Computed values

We ran rev-vdW-DF2 on Y substituting for Ca (site 1 of 2) in Ca2InGaN2 (P4mm) (1 in 8) (remark: doubtful) and found that its D(E) averaged from about 0.4 eV below to about 0.4 eV above EF is 0.111 states/eV per atom.

We ran DFT (r2SCAN) on Pt5SSe4Te5 (P3m1) and found that its D(E) averaged from about 0.4 eV below to about 0.4 eV above EF is 0.348 states/eV per atom.

We ran DFT (r2SCAN) on a neutral O interstitial defect in Co₃Ti₅ (P6₃/mcm) (supercell of 32 atoms) and found that its D(E) averaged from about 0.4 eV below to about 0.4 eV above EF is 1.020 states/eV per atom.

When Cu-site Fe in Cu₃Mg₂Ge (P6₃/mmc) (1/18 substitution) is calculated with hybrid DFT (HSE06), the D(E) averaged from about 0.4 eV below to about 0.4 eV above EF is 0.166 states/eV per atom, the electron spin polarization in an energy window around EF is -1.64 %, the net magnetic moment of the simulation cell (spin only) is 2.853 μB and the largest local spin magnetic moment μ_spin is 2.902 μB.

When MoTiZr₂C₄ (P1̄) is calculated with DFT (r2SCAN), the D(E) averaged from about 0.4 eV below to about 0.4 eV above EF is 0.324 states/eV per atom.

When neutral antisite Fe on the Pb sublattice in PbFeSr₂O₆ (P2₁/c) (supercell of 40 atoms) is calculated with r2SCAN+rVV10 (remark: not the ground state), the D(E) averaged from about 0.4 eV below to about 0.4 eV above EF is 0.082 states/eV per atom, the electron spin polarization in an energy window around EF is 66.46 %, the net magnetic moment of the simulation cell (spin only) is 20 μB and the largest local spin magnetic moment μ_spin is 3.529 μB.

When Al-site Mg in gamma-titanium aluminide (doped with 6.25% magnesium) is calculated with HSE12s, the D(E) averaged from about 0.4 eV below to about 0.4 eV above EF is 0.621 states/eV per atom.

When a neutral vacant vanadium site in Ru₄VNb₃ (P4/mmm) (supercell of 32 atoms) is calculated with hybrid DFT (HSE06), the D(E) averaged from about 0.4 eV below to about 0.4 eV above EF is 0.639 states/eV per atom.